formula  case  method  remark  result
Mg-W co-doped wurtzite AlN with 6.25% Mg and 2.08% W on the cation sites  stress-free, one quasi-random Al44Mg3WN48 cell, single domain  r²SCAN+rVV10  not checked against measurements  stiffness matrix element C11 382 GPa; stiffness matrix element C12 138 GPa; stiffness matrix element C13 108 GPa; stiffness matrix element C33 336 GPa; stiffness matrix element C44 115 GPa
the gas-phase reaction Sc(nacnac)3 → Sc(nacnac)2 + nacnac  nacnac: N,N'-dimethyl-2,4-pentanediiminato  a collision-limit estimate on r²SCAN-D4//PBE0-D3(BJ)  not checked against measurements; the functionals disagree widely  maximum possible log10 k∞ at 200 °C, k∞ in s⁻¹ -18.1; maximum possible log10 k∞ at 300 °C, k∞ in s⁻¹ -11.1; maximum possible log10 k∞ at 400 °C, k∞ in s⁻¹ -6.2
atomic O coadsorbed with 1.1 preadsorbed C6H6 per nm² on Mo(110)  1.75 nm² cell  rev-vdW-DF2  -  net atoms-in-molecules (AIM) charge of the adsorbate -1.10 e; change in work function due to adsorption 0.01 eV; highest unscaled harmonic adsorbate frequency ω_max 482 1/cm
defect of charge +2 consisting of holes self-trapped as a peroxide in an amorphous oxide of indium, gallium and zinc in the atomic ratio 2:1:1  on atoms within a few Å of an O site at the top of the valence band, originally bonded to Zn at 1.90 Å, Ga at 1.97 Å, In at 2.05 Å  DFT (r2SCAN)  a learned potential made the glass; not checked against measurements, and a related check on crystals missed; one site in one model  (0/+2) CTL below the CBM 1.32 eV; (0/+2) CTL above the VBM 0.00 eV